| formula | case | functional | shortest bond from adsorbate Ru to surface Ru [Å] | ruthenium–oxygen bond length in the adsorbate [Å] |
|---|---|---|---|---|
| RuO adsorbed on Ru(0001) precovered with 7.9 O per nm² | 1.02 nm² cell | rev-vdW-DF2 | 2.39 | 1.68 |